Computed values

1. LiPtIn4 (I4/mcm): r²SCAN+rVV10 share of the equilibrium shape on {001} 9.8 %
2. Cr2Nd2BaO7 (I4/mmm, tetragonal): r²SCAN share of the equilibrium shape on {001} 32.6 %
3. Au2Mn (I4/mmm, tetragonal): r²SCAN share of the equilibrium shape on {001} 2.4 %
4. Ba3Cu2O6 (I4/mmm): r²SCAN share of the equilibrium shape on {001} 39.9 %
5. Rb3Ta(O2)4 (I-42m): r²SCAN share of the equilibrium shape on {001} 6.9 %
6. SnSc3O (P4/mbm, tetragonal): r²SCAN share of the equilibrium shape on {001} 13.6 %
7. Sn4TcLi (I4/mcm, tetragonal): r²SCAN+rVV10 share of the equilibrium shape on {001} 13.4 %
8. CdAu2Sm2 (P4/mbm, tetragonal): r²SCAN+rVV10 share of the equilibrium shape on {001} 1.9 %
9. AlHg2AgTe4 (I-42m, tetragonal): r²SCAN+rVV10 share of the equilibrium shape on {001} 30.2 %
10. ScCuBa2O4 (P4/mmm, tetragonal), face: (0 0 1): r²SCAN+U share of the equilibrium shape on {001} 0.0 %
11. chalcopyrite copper gallium ditelluride: r²SCAN share of the equilibrium shape on {001} 0.0 %
12. YSiO (P4/nmm, tetragonal): r²SCAN (remark: with most of the surface rearranged) share of the equilibrium shape on {001} 0.0 %
13. AcIr2In2 (P4/nmm): r²SCAN share of the equilibrium shape on {001} 5.1 %
14. Ga2GeS (I-42d, tetragonal): r²SCAN+rVV10 share of the equilibrium shape on {001} 1 %
15. PdTe (P42/m): r²SCAN+rVV10 (remark: with most of the surface rearranged) share of the equilibrium shape on {001} 9 %
16. Nb3As (P42/n, tetragonal): r²SCAN share of the equilibrium shape on {001} 3.1 %
17. Cu2HgSnS4 (I-42m): r²SCAN+rVV10 share of the equilibrium shape on {001} 19.9 %
18. ZnSc4S2 (Cmcm, orthorhombic), face: (0 0 1): r²SCAN share of the equilibrium shape on {001} 4 %
19. tantalum tetratelluride (P4/mcc, tetragonal): r²SCAN+rVV10 share of the equilibrium shape on {001} 0.0 %
20. Pt8Sc (I4/mmm, tetragonal): r²SCAN+rVV10 share of the equilibrium shape on {001} 2.5 %
21. Ag2ZnSiSe4 (I-4): r²SCAN+rVV10 share of the equilibrium shape on {001} 0.0 %
22. InBiO2 (P63/mmc, hexagonal), face: (0 0 1): GGA-PBEsol share of the equilibrium shape on {001} 0.8 %
23. SnHg2SiP4 (I-4, tetragonal): r²SCAN+rVV10 share of the equilibrium shape on {001} 0.3 %
24. HfK4Te4 (P42/nmc, tetragonal), face: (0 0 1): r²SCAN+rVV10 share of the equilibrium shape on {001} 2.4 %